- the gas-phase abstraction MoO2Br2 + CH3 → MoO2Br + CH3Br: r2SCAN-D4//ωB97X-D3(BJ) (remark: the same calculation in ωB97M-V missed its lab check on activation energies; the saddle lies below the separated products) enthalpic barrier at 298 K from infinitely separated reactants along the doublet reaction path 29.0 kJ mol⁻¹
- gas-phase protolysis WH2Cp2 + CH3OH → WH2(CH3O)Cp + CpH: ωB97M-V//ωB97X-D3(BJ) (remark: this method missed its lab check on activation energies; part of the path wasn't followed, so the barrier may be higher) enthalpy of activation at 298 K (singlet pathway, from separated reactants) 150.4 kJ mol⁻¹